{"compound": "O interstitial in a TiN(111)-electroded amorphous HfO2 stack with 5.2 extra O atoms per nm² of area", "system": "interface 1, 1.3 Å from the electrode's surface plane, 8.6×10¹³ /cm²", "method": "DFT-r2SCAN", "remark": "one site in one model; the defect moves or rebonds away from this site; includes a wider rearrangement of the stack; the oxide holds a little charge at the Fermi level; only its sign was checked against measurements", "shift of the electron barrier (positive if the effective work function rises) [eV]": 0.47}